Computed values

crystal  symmetry  system  method  remark  result
Y5TiN6  C2/m, no. 12  -  LDA  -  density of states within about 0.4 eV of the Fermi level 0.162 states/eV per atom
rock-salt SnSe  Fm-3m, no. 225  Co-on-Sn substitution, substitution level 1/16  r²SCAN+rVV10  doubtful: the cells may differ in a second way, such as a distortion that only some of them made, so their differences needn't come from the stated change  substitution energy 1.23 eV